First-principles data

With DFT (LDA), we obtain for galena (PbS) (Fm-3m, no. 225) (-2% biaxial strain parallel to (111)) a strain energy of 4.929 meV atom⁻¹ and an average in-plane stress (σxx + σyy)/2 (tensile > 0) of -1.591 GPa.

Calculations on cubic InRu2Ti (Fm-3m, no. 225) with DFT-PBEsol yield a lowest ω_opt(Γ) (< 0 if imaginary) of 161.2 cm⁻¹, an EPC constant λ of 0.556 and an electron mean free path λ (300 K) of 3.278 nm.

With rev-vdW-DF2, we obtain for monoclinic BiSSb3Te5 (Pm, no. 6) a cell volume per atom of 32.9 Å³ per atom.

With DFT (LDA), we obtain for wurtz-kesterite Ag2S4SiZn (remark: doubtful: it includes the strain energy of another functional's geometry) a ΔEf of -0.56 eV/atom.

With DFT-PBEsol, we obtain for BaInSiH (P3m1) a cell volume per atom of 22.3 Å³ per atom.

With r2SCAN+rVV10, we obtain for Rh5Ni (P4/mmm) a calculated bandgap energy of 0.00 eV.

Calculations on hexagonal AgCu3Ni2 (P6/mmm, no. 191) with HSE12s yield an incompressibility of 115 GPa.

With DFT-r2SCAN, we obtain for monoclinic CaClO2Sb (P21/m, no. 11) (-1% biaxial strain parallel to (001)) an ε(0) of 11.6.